| Crystal | Case | Theory | Remark | EB, positive when bound, relative to interstitial H 5.2 Å deep in amorphous Al2O3, EF at the centre of the amorphous InGaZnO4 gap [eV] |
|---|---|---|---|---|
| near-interfacial V_O defect with one H atom added, a-Al2O3 on a-InGaZnO4 | 5.1 Å from interface 1 on the amorphous Al2O3 side | r2SCAN meta-GGA | one site in one model; a nearby site is lower; a lower state of another sort isn't counted; a lower structure may be missing; the passivant doesn't stay bonded at the defect; binding against interstitial H probably comes from the glass's unlike sites, not an attraction; not checked against measurements | 0.67 |